| Crystal | Space group | Case | Functional | Remark | Formation energy [eV atom⁻¹] | expt. |
|---|---|---|---|---|---|---|
| LaTaFeSn2 | Cmmm | 2 + 2 superlattice | r2SCAN | - | -0.2 | - |
| orthorhombic Pd2AlCu | Pmma | superlattice with 4/4 periodicity | PBEsol | - | -0.6 | - |
| Cu3In | I4/mmm | - | HSE06 | - | 0.0 | - |
| LaAuInGa2 | Imm2 | - | PET-MAD-S 1.6 (machine-learned potential) | - | -0.7 | - |
| orthorhombic NiRuAl3 | Cmme | superlattice with 2/2 periodicity | BEEF-vdW | - | -0.6 | - |
| cubic NbCo2 | Fd-3m | - | RPA@PBEsol | doubtful: it includes the strain energy of another functional's geometry | -0.1 | formation enthalpy -13.7 kcal/mol (298 K) |
| BaSrNi2S6 | P-6m2 | 1 + 1 superlattice | MACE-MPA-0 (machine-learned potential) | - | -0.9 | - |
| ScInTe2 | R3m | - | SG4 | - | -0.8 | - |
| Mg4NiPdAl2 | P-6m2 | 3 + 3 superlattice | r2SCAN-L | doubtful: it includes the strain energy of another functional's geometry | -0.4 | - |
| orthorhombic Tl2K2SeS | Pmc21 | superlattice with 1/1 periodicity | LDA | doubtful: it includes the strain energy of another functional's geometry | -0.8 | - |
| tetragonal Mn2FeGa | P4/mmm | - | HSE06 | doubtful: it includes the strain energy of another functional's geometry | 0.3 | - |
| trigonal Ru3AsP | P3m1 | superlattice with 1/1 periodicity | RPA@r2SCAN | - | -0.2 | - |
| cubic NiAl2 | Fm-3m | - | RPA@r2SCAN | - | -0.4 | - |
| orthorhombic Sn4SPoTe2 | Fmm2 | - | PBEsol | - | -0.3 | - |
| NbPd2 | Immm | - | PBEsol | - | -0.5 | - |
| orthorhombic Gd2NiZn3 | Pmm2 | - | r2SCAN | doubtful: it includes the strain energy of another functional's geometry | -0.3 | - |